DFT results

According to PBEsol, a Ga substitutional on In (GaIn) in La4InTe3 [I4/mmm, #139] (1 in 4) has a N(E) within ~0.4 eV of E_F of 0.518 states/eV per atom.
At the HISS level, the (100) facet of GaAlNAs [Pmn21, #31] (3.5 Å film) shows a calculated minimum vertical band gap of 3.307 eV.
According to PBEsol, a Cu substitutional on Pd (CuPd) in PdCo3SiGe3 [Cm, #8] (1 in 4) has a substitution energy of 0.8 eV.
At the PBEsol level, the (110) facet of RuCo2Ni2Al5 [P4mm, #99] (8.2 Å film) (remark: doubtful: the cells may be in different spin or electronic states, so their differences needn't come from the stated change) shows a degree of spin polarisation around E_F of 0.36 %.
At the HSE06 level, BaCoNiP2 [I-4m2, #119] (remark: doubtful: it includes the strain energy of another functional's geometry) shows a formation energy of -0.7 eV/atom.
At the HSE06 level, the (100) surface of CaRh2Al2 [P4/mbm] (11.1 Å film) (remark: doubtful: it includes the strain energy of another functional's geometry) shows a surface energy per unit area of 1.8 J/m².
At the TASK level, a neutral missing Ga atom (VGa) (site 2 of 8) in Ga8Se3S5 [P1, #1] (32-atom cell) shows a maximum atom-resolved spin moment of 0.310 μB.
At the SOGGA level, the (010) facet of Ca2Zn3Al [Cm, #8] (6.7 Å film) shows a N(E) within ~0.2 eV of E_F of 0.677 states/eV per atom.
At the r2SCAN+SOC level, the (010) surface of ScAuSnS2Se [Cmcm] (7.0 Å film) shows an EA of 3.7 eV.
According to WC, a neutral Y vacancy in Y2RhGa6 [P-3] (27-atom cell, from the pure elements) (remark: doubtful: it includes the strain energy of another functional's geometry) has a defect formation energy of 3.0 eV.
According to r²SCAN, RhCu4Zn5 [P4/mmm, #123] has a N(E) within ~0.2 eV of E_F of 0.261 states/eV per atom.
At the r2SCAN+rVV10 level, the (010) facet of Ta2VO6 [C2/m, #12] (7.4 Å film) shows an EA of 2.5 eV.
At the r²SCAN level, Ag3SeF2 [Immm, #71] shows a formation energy of -0.8 eV/atom.
At the PBEsol level, the (100) facet of Y3Pd2 [P4/mbm, #127] (7.7 Å film) shows a N(E) within ~0.2 eV of E_F of 1.169 states/eV per atom.
According to HSE06, the (110) facet of V2CrMn [Fm-3m, #225] (4.0 Å film) (remark: doubtful: it includes the strain energy of another functional's geometry) has a surface energy per unit area of 3.5 J/m².
According to TM, Cr2NiB2 [Immm, #71] (remark: doubtful: it includes the strain energy of another functional's geometry) has a formation energy of -0.4 eV/atom.